Calculations on Tl5I2Br3 (C2/m) with r²SCAN+rVV10 yield a cell volume per atom of 38.3 Å³ per atom.
With r²SCAN+rVV10, we obtain for monoclinic tungsten difluoride dioxide (Cc, #9) a cell volume per atom of 12.4 Å³ per atom.
Calculations on trigonal EuB12H12 (P31c, #159) with HSE06 yield a calculated minimum vertical gap between the valence and conduction bands of 4.66 eV.
Calculations on tetragonal Zr6RuPt intermetallic (I4/mmm, #139) with r2SCAN yield a cell volume per atom of 20.4 Å³ per atom.
Calculations on orthorhombic silver indium fluoride (Ag2InF5) (Cmcm, #63) with r2SCAN yield an electron density-of-states effective mass of 0.53 m0, an effective density of states in the conduction band at 300 K of 9.5e+18 per cm³, a CB1–CB2 separation of 1.16 eV, a valence-band hole effective mass of 4.5 m0, a density of states effective mass of holes of 9.7 m0 and a N_v at 300 K of 7.6e+20 per cm³.
Calculations on orthorhombic lanthanum tantalum nitride (LaTa4N6) (Cmcm, #63) with HSE06 yield a calculated E_g (with SOC) of 0.00 eV.
Calculations on tetragonal BeTl2GeS4 (I-4, #82) with r2SCAN yield an energy above the convex hull of 72 meV per atom, an E_coh of 3.57 eV/atom, a ρ_calc of 5.49 g/cm3 and a formation energy with SOC of -0.574 eV/atom.
With r2SCAN, we obtain for tetragonal calcium palladium silicide (CaPd4Si4) (P4_2/nmc, #137) an absolute value of the nuclear quadrupole coupling constant of palladium of 18.0 MHz, a highest nuclear quadrupole resonance frequency of palladium of 5.14 MHz, a principal component of the electric field gradient at the silicon site of -3.60 ×10²¹ V/m² and a η_Q(Si) of 0.55.